First-principles data

Compound & Symmetry & System & Functional & Remark & Result \\
\hline
1T-hafnium ditelluride & - & - & optB88-vdW & - & lowest optical phonon at the zone centre (negative if imaginary) 93.77 cm⁻¹ \\
Cr₂Nb₂VN₅ & Imm2 & - & GGA-PBEsol & - & density 7.307 g/cm³; mean distance to the nearest neighbour 2.067 Å; lattice constant a 2.993 Å; lattice constant b 4.192 Å; lattice constant c 14.88 Å; mean distance from the V site to its 6 nearest neighbours 2.095 Å \\
orthorhombic-I HfO2 & Pbca & +4.5% shear strain between [001] and [010] & r²SCAN & - & hole mass (harmonic mean over directions) 2.160 m_e; energy relative to the unstrained cell 9.832 meV/atom; shear stress 6.383 GPa \\
LaSO & Cmce & (010) biaxial strain, ε_∥ = -3.6%, ε_⊥ = 0 & PBEsol+D3(BJ) & - & energy relative to the unstrained cell 38.28 meV/atom; mean in-plane stress, positive in tension -10.00 GPa \\
InAg₇ & Fm3̄m & - & HSE & - & lowest optical phonon at the zone centre (negative if imaginary) 65.45 cm⁻¹ \\
C₃H₅Sb₃O₈ & Cmc2₁ & - & rVV10 & doubtful & lattice constant c 5.798 Å \\
AlAg₅ & Cmmm & - & GGA-PBEsol & - & formation energy -0.1 eV/atom \\
NbCsCl₃ & P6₃/mmc & in the CsVCl₃ lattice & DFT-LDA & doubtful: a missing or small moment may come from starting with too little spin, or none & density of states within about 0.2 eV of the Fermi level 1.492 states/eV per atom \\
C₂₈H₁₀F₈Se₄ & P2₁/c & - & rVV10 & without LO-TO splitting & highest zone-center phonon 3193 cm-1 \\
TlLuTe2 & P63/mmc & - & BEEF-vdW & - & electron effective mass 0.31 m_e \\
Hf₄CO & Cmmm & - & r²SCAN & - & formation energy -1.3 eV/atom \\
PbRb₂Se₂O₈ & R3̄m & - & GGA-PBEsol & - & elastic constant C13 23.71 GPa; elastic constant C33 69.64 GPa; elastic constant C44 18.24 GPa; Poisson's ratio (Hill average) 0.308; longitudinal speed of sound in a polycrystal 3.463 km/s; transverse speed of sound in a polycrystal 1.825 km/s \\